Simulation summary

[DD-r2SCANH] RbPbTlBr6 [P312]: calculated lowest direct band-gap energy E_dir = 3.579 eV
[r2SCAN] Na2CuBi [Cmcm]: bulk modulus = 25 GPa
[PET-OMat-S (machine-learned potential)] SiSe2 [I-42d], (001) biaxial strain, ε = +2.4%: E_strain = 1.738 meV/atom, average of the two in-plane principal stresses (tension taken as positive) = 0.405 GPa
[HSE06] BaCaMgTe3 [Cmcm], +3% biaxial strain in the (100) plane, other dimensions held: calculated electronic band gap = 2.38 eV
[HSE06@PBE] TiSi2-type RuAl2, at 4 GPa: calculated lowest direct band-gap energy E_dir = 1.780 eV
[DD-RSH-CAM] SnH4 [C2/c], at 1 GPa: calculated lowest direct band-gap energy E_dir = 7.705 eV
[HSE12s] SrMgAg5 [I-4m2]: D(E) averaged from about 0.2 eV below to about 0.2 eV above EF = 0.368 states/eV per atom
[PBEsol] Ti2Ag [I4/mmm], uniaxial strain ∥ [100]: +2%: wavenumber of the lowest-lying optical phonon at the Brillouin zone centre (negative if imaginary) = 134.7 1/cm
[HISS+SOC] Li2Ga2SeS3 [C2]: me* = 0.33 m_0
[r2SCAN] orthorhombic perovskite LaGaO3, (001) biaxial strain, ε = +0.75% (remark: without LO-TO splitting): ω_max(Γ) = 696 1/cm
[WC] AlBP2 [P-4m2]: calculated lowest direct band-gap energy E_dir = 0.677 eV
[HSE06] Ca2AlGa3Te8 [Pm] (remark: doubtful: it includes the strain energy of another functional's geometry): ΔE_mix vs. Cccm CaAl2Te4 and Cccm CaGa2Te4 = 0.387 meV/atom
[PBEsol] HgO [Pmmn]: density = 10.21 g/cm^3, ⟨dNN⟩ = 2.033 angstrom, lattice parameter a = 4.122 angstrom, lattice constant b = 11.33 angstrom, c-axis lattice parameter = 4.525 angstrom, average of the 4 shortest interatomic distances from the O site = 2.300 angstrom [experiment: HgO (Pnma): density = 11.3 g/cm³]
[r2SCAN+D3(BJ)-ATM] Mg2Zn2SeTe3 [Cm]: mh* (harmonic average over directions) = 0.362 m_0
[rSCAN] Sn2SiC [P3m1], [0001] axis strained by +2%, remaining dimensions unchanged: D(E) averaged from about 0.2 eV below to about 0.2 eV above EF = 0.169 states/eV per atom
[r2SCAN+D3(BJ)] TaWMo2S8 [P3m1], (0001) biaxial strain, ε = +1.5%: lattice parameter a = 3.256 angstrom, c-axis lattice parameter = 24.49 angstrom, density = 6.003 g/cm^3, ⟨dNN⟩ = 2.429 angstrom, smallest first-neighbour distance of sulfur = 2.421 angstrom, d_max from S to its first coordination shell = 2.450 angstrom
[LDA] Rb2NaRhI2Br4 [C2/m]: average high-frequency dielectric constant = 4.422, long-wavelength refractive index n∞ averaged over polarisation directions = 2.103
[r2SCAN+D4] CaO2 [C2/c], uniaxial strain ∥ [010]: +1%: mean atomic volume = 12.3 Å3/atom
[PET-OMAD-S (machine-learned potential)] CuCdAlS3 [Cm]: bulk modulus = 75 GPa
[PBEsol] La2PdIrMg4 [Amm2]: D(E) averaged from about 0.2 eV below to about 0.2 eV above EF = 0.588 states/eV per atom, isotropic shear modulus μ (Hill approximation) = 28.51 GPa, Young's modulus (Voigt–Reuss–Hill average) = 74.23 GPa, VRH Poisson's ratio = 0.302, longitudinal sound speed in the polycrystalline material = 4.034 km/s, vt (polycrystal) = 2.150 km/s
[LDA] Sn2As2Te5 [Cm]: heat of formation = -0.06 eV per atom
[HSE06] LiTaF6 [C2/m], cell parameters taken from LiVF6: calculated lowest direct band-gap energy E_dir = 8.536 eV
[optB88-vdW] SnSi3 [P2/m] (remark: doubtful: the gap is so narrow that the bands may be crossed or inverted): calculated lowest direct band-gap energy E_dir = 0.139 eV
[HSE06] Sr2GeSiN4 [I-4], cell parameters taken from Ca2GeSiN4: calculated lowest direct band-gap energy E_dir = 5.327 eV
[r2SCAN] Zr3Sc2Zn [P4/mmm]: mean atomic volume = 22.0 Å3/atom
[PET-OMat-S (machine-learned potential)] CsCl-type CoSi, (001) biaxial strain, ε = -2.25%: E_strain = 0.004 meV/atom, average of the two in-plane principal stresses (tension taken as positive) = 0.164 GPa
[r2SCAN] Sr2In2O5 [P4/mmm] (remark: doubtful): mh* (harmonic average over directions) = 0.826 m_0
[HSE06] InGa5As6 [R3]: calculated electronic band gap = 1.10 eV
[PBEsol+SOC] LiRhS2 [P-3m1]: mh* (harmonic average over directions) = 1.178 m_0
[r2SCAN-L] Sc2Ni3Rh3B4 [Cmmm]: heat of formation = -0.53 eV per atom
[optB88-vdW] Y6Sb3AsSe2 [C2] (remark: doubtful: it includes the strain energy of another functional's geometry): heat of formation = -1.53 eV per atom
[r2SCAN] ordered Rb0.75K0.25I [Cmmm], (001) biaxial strain, ε = -3%: d_max from K to its first coordination shell = 3.604 angstrom, (001) out-of-plane strain = 2.537 %